Q: What does r²SCAN+rVV10 give for Pb5H2Cl12 [P-1]?
A: The Pb 6s electron count per atom (filled states) is 2.0, the VBM-referenced center of mass of the occupied Pb 6s partial DOS is -5.85 eV, the Pb 6p electron count per atom (filled states) is 1.2, the H 1s electron count per atom (filled states) is 0.5, the VBM-referenced center of mass of the occupied H 1s partial DOS is -5.57 eV and the Cl 3p electron count per atom (filled states) is 5.4.

Task: estimate the r²SCAN+rVV10 result for SrGdCuSe3 [Pnma].
Answer: mean Bader basin volume V_Bader of Sr 19.2 Å³, mean Bader basin volume V_Bader of Gd 16.9 Å³, mean Bader basin volume V_Bader of Cu 14.5 Å³ and mean Bader basin volume V_Bader of Se 32.0 Å³